LDA run on tetragonal KYSn2O6 (space group P4/mmm, no. 123) (remark: doubtful: it includes the strain energy of another functional's geometry) finished: ΔHf = -2.40 eV per atom
PBEsol run on tetragonal TiNbO4 (space group I-4m2, no. 119) finished: net magnetization = 0.10 μB/atom
PBEsol run on rhombohedral ZnBi2SnO6 (space group R3, no. 146) finished: hole effective mass mh* harmonically averaged over directions = 2.101 m0
PBE run on PtSSe, nanosheet (remark: doubtful) finished: electron affinity (EA) = 4.84 eV
r2SCAN run on rhombohedral MnRuPt4Al2 (space group R-3m, no. 166) (remark: doubtful: it includes the strain energy of another functional's geometry) finished: ΔHf = -0.57 eV per atom
PBEsol run on hexagonal Y2SSe2 (space group P-6m2, no. 187), (0001) biaxial strain, ε = +2% (remark: without LO-TO splitting) finished: highest Γ-point phonon frequency = 343 cm^-1
LDA run on monoclinic NbTa2Ge2Si4 (space group C2, no. 5) finished: DOS within ~0.2 eV of EF = 0.368 states/eV per atom
PET-OMat-S (machine-learned potential) run on Ni2Sn (space group P63/mmc) (remark: without LO-TO splitting) finished: highest Γ-point phonon frequency = 252 cm^-1